Simulation summary

When (Mg, Hf)-codoped w-GaN with Mg on 16.7% and Hf on 16.7% of cation sites ((0001) film, -2% biaxial strain, one Ga32Mg8Hf8N48 SQS) is calculated with r2SCAN (remark: the same calculation in r2SCAN+rVV10 missed its lab check), the in-plane optical dielectric constant (perpendicular to c) is 5.49 and the εzz^∞ (z ∥ c) is 5.73.
When wurtzite AlN with 66.7% Ga on the cation sublattice (zero pressure, one Ga32Al16N48 SQS) is calculated with r2SCAN+rVV10 (remark: this method missed its lab check), the in-plane optical dielectric constant (perpendicular to c) is 4.93 and the εzz^∞ (z ∥ c) is 5.09.
When (Mg, Ti)-codoped w-GaN with Mg on 4.17% and Ti on 4.17% of cation sites (zero pressure, one Ga44Mg2Ti2N48 SQS) is calculated with LDA (remark: the same calculation in r2SCAN+rVV10 missed its lab check), the in-plane optical dielectric constant (perpendicular to c) is 5.78 and the εzz^∞ (z ∥ c) is 5.98.
When wurtzite ZnO alloyed with Mg at 25% of cation sites, with Mg filling contiguous (0001) planes in turn (unstrained Zn36Mg12O48 supercell) is calculated with PBEsol (remark: the same calculation in r2SCAN+rVV10 missed its lab check), the in-plane optical dielectric constant (perpendicular to c) is 4.45 and the εzz^∞ (z ∥ c) is 4.34.
We ran PBEsol on wurtzite GaN with Mg on 16.7% of the cation sites and Zr on 16.7% of the cation sites (stress-free, one quasi-random Ga32Mg8Zr8N48 cell) (remark: the same calculation in r2SCAN+rVV10 missed its lab check) and found that its in-plane optical dielectric constant (perpendicular to c) is 6.28 and its εzz^∞ (z ∥ c) is 6.49.
We ran r2SCAN on wurtzite AlN with 4.17% B on the cation sublattice ((0001) film, -3% biaxial strain, one Al46B2N48 SQS) (remark: the same calculation in r2SCAN+rVV10 missed its lab check) and found that its in-plane optical dielectric constant (perpendicular to c) is 4.15 and its εzz^∞ (z ∥ c) is 4.42.
When (Zn, W)-codoped w-GaN with Zn on 12.5% and W on 4.17% of cation sites (zero pressure, one Ga40Zn6W2N48 SQS) is calculated with LDA (remark: the same calculation in r2SCAN+rVV10 missed its lab check), the in-plane optical dielectric constant (perpendicular to c) is 6.30 and the εzz^∞ (z ∥ c) is 6.66.
We ran r2SCAN+rVV10 on (Li, P)-codoped w-AlN with Li on 12.5% and P on 12.5% of cation sites (zero pressure, one Al36Li6P6N48 SQS) (remark: this method missed its lab check) and found that its in-plane optical dielectric constant (perpendicular to c) is 4.41 and its εzz^∞ (z ∥ c) is 4.61.
We ran r2SCAN on wurtzite AlN with 16.7% In on the cation sublattice ((0001) film, +3% biaxial strain, one Al40In8N48 SQS) (remark: the same calculation in r2SCAN+rVV10 missed its lab check) and found that its in-plane optical dielectric constant (perpendicular to c) is 4.69 and its εzz^∞ (z ∥ c) is 4.82.
When wurtzite ZnO with 66.7% Mg on the cation sublattice ((0001) film, +1% biaxial strain, one Mg32Zn16O48 SQS) is calculated with LDA (remark: the same calculation in r2SCAN+rVV10 missed its lab check), the in-plane optical dielectric constant (perpendicular to c) is 3.43 and the εzz^∞ (z ∥ c) is 3.52.
We ran r2SCAN+rVV10 on wurtzite Al0.67Sc0.33N with 16.7% In on the cation sublattice (zero pressure, one Al24Sc16In8N48 SQS) (remark: this method missed its lab check) and found that its in-plane optical dielectric constant (perpendicular to c) is 5.31 and its εzz^∞ (z ∥ c) is 5.58.
When (In, La)-codoped w-AlN with In on 4.17% and La on 4.17% of cation sites (zero pressure, one Al44In2La2N48 SQS) is calculated with r2SCAN+rVV10 (remark: this method missed its lab check), the in-plane optical dielectric constant (perpendicular to c) is 4.54 and the εzz^∞ (z ∥ c) is 4.69.